Computed values

3C-SiC, Siᵢ, 3C polytype, charge +3, spin 1/2, about C3v symmetry, nucleus: Si with 4 C at 1.82 to 1.83 Å and 6 Si at 2.38 to 2.40 Å, part of the defect and with the most spin by PBEsol on HSE06 geometries (remark: the cell is far too small for this state) → Voronoi spin population of the atom 0.025 electrons
GaP, Ti_{Ga}, charge -1, spin 1, about Td symmetry, nucleus: P with 4 Ga at 2.35 to 2.36 Å, 5.97 Å from the atom with the most spin, mean of 12 alike by HSE06 → Voronoi spin population of the atom 0.003 electrons, p-orbital spin population in the atom's PAW sphere 0.001 electrons
rutile (TiO₂), V_{O}–Mg_{Ti}, charge -1, spin 1/2, about C1 symmetry, nucleus: Ti with 6 O at 1.97 to 2.05 Å, with the most spin by r²SCAN on HSE06 geometries → Voronoi spin population of the atom 0.509 electrons
monoclinic HfO2 [P21/c], Ba on Hf's site next to C on O's site, charge +1, spin 1/2, on the O site with 3 Hf at a mean 2.08 Å, about C1 symmetry, nucleus: Hf with 7 O at 2.01 to 2.25 Å, 3.15 Å from the atom with the most spin by DD-PBE0 on HSE06 geometries (remark: this charge is never the stable one) → Voronoi spin population of the atom 0.014 electrons
diamond-cubic Ge [Fd-3m], Ga on Ge's site next to S on Ge's site, at the measured lattice, charge 0, spin 1/2, about C3v symmetry, nucleus: Ge with 4 Ge at 2.45 to 2.46 Å, 9.78 Å from the atom with the most spin, mean of 3 alike by PBEsol on HSE06 geometries (remark: the cell is far too small for this state; sensitive to the k-mesh) → Voronoi spin population of the atom 0.005 electrons
rutile SnO₂ [P4₂/mnm], Cd_{Sn}, charge +1, spin 3/2, about C1 symmetry, nucleus: Sn with 6 O at 1.99 to 2.11 Å, 2.11 Å from the atom with the most spin by PBEsol on HSE06 geometries (remark: another electronic state than HSE06's) → Voronoi spin population of the atom -0.004 electrons
Si, S_{Si}–Pt_{Si}, charge 0, spin 1, about C3v symmetry, nucleus: Si with 4 Si at 2.36 Å, 3.8 Å from the atom with the most spin, mean of 6 alike by PBEsol on HSE06 geometries (remark: the ground state is unsure; a mean over unlike nuclei or directions; not a gapped ground state in this method; sensitive to the k-mesh) → Voronoi spin population of the atom 0.031 electrons
InP, V_{In}–Se_{P}, charge -1, spin 1/2, about Cs symmetry, nucleus: P with 3 In at 2.55 Å, with the most spin by r²SCAN on HSE06 geometries → Voronoi spin population of the atom 0.710 electrons
alpha-Al₂O₃ [R-3c], Si_{Al}–La_{Al}, charge 0, spin 1/2, about C1 symmetry, nucleus: La with 9 O at 2.09 to 2.97 Å, part of the defect, 2.94 Å from the atom with the most spin by HSE06 (remark: this charge is never the stable one) → Voronoi spin population of the atom 0.029 electrons, site-projected net spin of s character (PAW sphere) 0.001 electrons, p-orbital spin population in the atom's PAW sphere 0.001 electrons, d contribution to the site's PAW-sphere spin magnetisation 0.007 electrons, N_f↑ − N_f↓ in the atom's PAW sphere 0.013 electrons
monoclinic ZrO₂, Ir_{Zr}, charge +2, spin 3/2, about C1 symmetry, nucleus: Zr with 7 O at 2.04 to 2.25 Å, 3.23 Å from the atom with the most spin by DD-PBE0 on HSE06 geometries → Voronoi spin population of the atom 0.000 electrons
AlN, Zr_{Al}–Si_{Al}, charge +1, spin 1/2, about C1 symmetry, nucleus: Al with 4 N at 1.86 to 1.95 Å, 3.27 Å from the atom with the most spin by DD-PBE0 on HSE06 geometries → Voronoi spin population of the atom 0.012 electrons
ZrSiO4 [I41/amd], vacancy of O next to a vacancy of O, charge -3, spin 1/2, about C1 symmetry, nucleus: Zr with 6 O at 2.13 to 2.72 Å and 1 Zr at 3.09 Å, 3.09 Å from the atom with the most spin by PBEsol on HSE06 geometries → Voronoi spin population of the atom 0.200 electrons